First-principles data

| Crystal | Space group | Case | Functional | Surface energy σ [J/m²] |
|---|---|---|---|---|
| Hg | P63/mmc | (10-11) slab, 10.0 Å film | DFT-PBEsol | 0.28 |